{"compound": "PtTe2 (platinum ditelluride)", "space_group": "P-3m1, No. 164", "method": "MS-PBEl", "electronic density of states near the Fermi level (within about 0.4 eV) [states/eV per atom]": 0.379}